First-principles data

compound, case, functional, remark, result
"SiO2(101) (α-cristobalite, 4.9 single silanols/nm²)", "band of the C-H stretch of CH2 bonded to C and N (the lower in wavenumber of 2 such; one mode per cell) at the reacting site after the step O-H* + SiMe3(NEt2) → O-SiMe2(NEt2)* + CH4, in-plane cell area of 1.6 nm²", DFT (PBEsol), "not checked against measurements; the product may have lower forms; rough, from few k-points", IR intensity per cell summed over both in-plane directions 9.9 km/mol
clean 2×1-reconstructed Si(001) surface, "band of the bend of SiH bonded to C and two Si (mixed with the antisymmetric Si-C stretch of C bonded to four Si; skeletal bend at C bonded to four Si; the lower in wavenumber of 2 such; one mode per cell) at the reacting site after the step SiH2Cl2(g) → SiHCl2* + H* (at the two atoms of one dimer (bare Si and bare C)), in-plane cell area of 2.4 nm²", DFT (PBEsol), "not checked against measurements; the product may have lower forms; less sure, as it couples to atoms that were held", "infrared intensity I⊥ (per cell, field perpendicular to the surface plane) 0.0 km/mol"